Computed values

EuAgSeF, (101)-cut slab, thickness of about 11 Å, with substitution of the outermost Se by Te / r²SCAN / magnetic moment: 1.75 μB per atom
GdNiAl (P-62m), (10-10) surface, 11.8 Å film / r²SCAN / magnetic moment: 2.51 μB per atom
MoCo2, (001)-cut slab, thickness ≈ 8 Å, indexed as {0001} in the underlying hexagonal cell, Ni substituted for the outermost Co / r²SCAN / magnetic moment: 0.28 μB per atom
Ta3VN4 (P-6m2), (11-20) facet, 5.8 Å thick / r2SCAN+D3(BJ) / magnetic moment: 0.05 μB per atom